| Crystal | Space group | System | Functional | Remark | ΔE_sub [eV] |
|---|---|---|---|---|---|
| CsK3Br4 | Im-3m | Cl dopant on a Br site (ClBr), sublattice concentration 1/16 | GGA-PBE | - | -0.24 |
| HfZr5N6 | P2/m | O dopant on a N site (ON) (site 2 of 4), sublattice concentration 1/12 | MACE-MPA-0 (machine-learned potential) | - | -1.43 |
| MgZn4SSe4 | R3m | Bi dopant on a Zn site (BiZn) (site 2 of 4), sublattice concentration 1/12 | GGA-PBE | doubtful: it includes the strain energy of another functional's geometry | 2.19 |
| SnPb3Te4 | R3m | Bi dopant on a Sn site (BiSn), sublattice concentration 1/4 | rev-vdW-DF2 | doubtful: it includes the strain energy of another functional's geometry | 0.65 |
| Hf3CN2 | C2/m | P substituting for C, 1 in 5 | r2SCAN meta-GGA | doubtful | 2.06 |
| HfTiS2Se2 | Pm | N substituting for S (next to 2 Hf and 1 Ti), 1 in 8 | SevenNet-l3i5 (machine-learned potential) | doubtful: it includes the strain energy of another functional's geometry | 0.66 |
| InBP2 | R3m | Hg dopant on an In site (HgIn), sublattice concentration 1/7 | revPBE+D3(BJ) | doubtful: it includes the strain energy of another functional's geometry | 0.33 |
| SnCdSe2 | P4/mmm | In substituting for Cd, 1 in 8 | GGA-PBEsol | - | -0.05 |
| HfSn3O8 | Pmmm | vanadium dopant on a Sn site (site 2 of 3), sublattice concentration 1/6 | GGA-PBEsol | - | -1.35 |
| Ta3NbC3 | R3m | N dopant on a C site (NC) (site 2 of 3), sublattice concentration 1/12 | GGA-PBEsol | - | -1.14 |
| Hf2Zr2CN3 | R-3m | B dopant on a N site (BN) (next to 3 Hf and 3 Zr), sublattice concentration 1/12 | GGA-PBE | - | 2.19 |
| Pt3Pd2Ni3Si4 | Pm | As substituting for Si (next to 2 Ni, 1 Pd and 4 Pt), 1 in 8 | DFT-LDA | doubtful: it includes the strain energy of another functional's geometry | 1.44 |